r²SCAN, without spin-orbit coupling, over all directions run on LiGaS2 [I-42d] finished: me* = 0.41 mₑ
HSE06 with spin-orbit coupling where it matters, over all directions run on monoclinic MgAl4O7 [#15], carriers: electrons finished: me* = 0.42 mₑ
r²SCAN, without spin-orbit coupling, over all directions run on chalcopyrite beryllium silicon nitride [#122] finished: me* = 0.36 mₑ
r²SCAN+rVV10 run on monoclinic InGa3(BO3)4 [#15] finished: me* = 0.54 mₑ
r²SCAN+rVV10, over all directions run on orthorhombic MgAlSbTe [#31] finished: me* = 0.38 mₑ
HSE06 with spin-orbit coupling where it matters, over all directions run on tetragonal Mg3Zn2O5 [#139] finished: me* = 0.35 mₑ
r²SCAN, without spin-orbit coupling, over all directions run on rhombohedral Mg45Cd3N32 [#146] finished: me* = 0.21 mₑ
r²SCAN, without spin-orbit coupling, over all directions run on cubic TlSrHfSbO6 [#216] finished: me* = 0.44 mₑ
r2SCAN run on orthorhombic GaB2N3 [#36] finished: me* = 1.42 mₑ
HSE06 with spin-orbit coupling where it matters, over all directions run on monoclinic Zn2GaPN4 [#7] finished: me* = 0.32 mₑ
r²SCAN+rVV10 run on orthorhombic Sr2Ni2ScO4Cl2F [#63] finished: me* = 4.16 mₑ
r²SCAN+rVV10 run on rhombohedral TlGaF6 [#148] finished: me* = 0.57 mₑ